Calculated properties

r²SCAN+D3(BJ) run on In8Te4Se3S (P3m1) finished: mean atomic volume = 32.3 Å³ per atom
EAM (force field) run on TiAu3Al8 (C222) finished: mean atomic volume = 19.0 Å³ per atom
GFN1-xTB (tight binding) run on In2Ga3P5 (C2) finished: mean atomic volume = 23.6 Å³ per atom
DFT-PBEsol run on Pb3ZnS4 (R-3m), at 2 GPa finished: mean atomic volume = 22.3 Å³ per atom
vdW-DF-cx run on Na4RuIrO6 (C2), at 4 GPa finished: mean atomic volume = 10.9 Å³ per atom
PW91 run on ordered HgS0.5Te0.5 (P3m1), +2% uniaxial strain along [0001] finished: mean atomic volume = 32.1 Å³ per atom
PET-OMAD-S (machine-learned potential) run on K3BiNb2O9 (P4mm), +1.2% biaxial strain in the (001) plane finished: mean atomic volume = 13.7 Å³ per atom
PET-OMat-S (machine-learned potential) run on MnCo2Ge (Fm-3m) finished: mean atomic volume = 11.8 Å³ per atom
DFT-PBE run on TaNbC (P3m1), -1.2% uniaxial strain along [1-100] finished: mean atomic volume = 14.0 Å³ per atom
DFT-PBE run on YScTa2O8 (P2), -1% uniaxial strain along [010] finished: mean atomic volume = 12.3 Å³ per atom
PBE+D3(BJ) run on ordered AlP0.5As0.5 (R3m) finished: mean atomic volume = 21.5 Å³ per atom
MACE-MPA-0 (machine-learned potential) run on Ag3Cu3Sn2 (Pm), -3% biaxial strain in the (001) plane finished: mean atomic volume = 16.7 Å³ per atom